Calculated properties

rock-salt HfC (Fm-3m) was studied in r2SCAN meta-GGA, where its bulk modulus B0 equals 246 GPa. In the lab, it shows a bulk modulus of 241 GPa (298 K).
Zr6BeI12 (R-3) was studied in r2SCAN meta-GGA, where its bulk modulus B0 equals 16 GPa.